Compound; Theory; Remark; Result
film of cubic Nb3Pt(100) on orthorhombic AlGaN2(010) [wurtzite (10-10)]; r2SCAN+rVV10; this method failed a lab check: work of separation; work of separation 3.96 J/m²
film of orthorhombic SrSnO3(001) on monoclinic LaTaO4(100); r2SCAN+rVV10; -; "work of separation 1.34 J/m²; shortest distance across 2.41 Å; interface dipole 0.0375 eV"
film of hexagonal ZrB2(0001) on hexagonal GaN(0001)A; r2SCAN+rVV10; this method failed a lab check: work of separation; work of separation 4.89 J/m²
film of hexagonal Hf(10-10) on cubic C(100); r2SCAN+rVV10; this method failed a lab check: work of separation; work of separation 5.40 J/m²
film of hexagonal MoC(10-10) on InSe(0001) [P-6m2]; r2SCAN+rVV10; this method failed a lab check: work of separation; work of separation 0.210 J/m²
F-43m ZnS(110) on F-43m SiGe(110); r2SCAN+rVV10; -; "work of separation 1.87 J/m²; shortest distance across 2.25 Å; interface dipole -0.390 eV"
film of hexagonal CaTa4O11(11-20) on zircon-type CaCrO4(110); r2SCAN+rVV10; -; "work of separation 0.864 J/m²; shortest distance across 2.06 Å; interface dipole 1.81 eV"
film of cubic KBr(110) on γ-AgI(110), coincidence cell 2; r2SCAN+rVV10; -; "work of separation 0.388 J/m²; shortest distance across 2.70 Å; interface dipole -1.38 eV"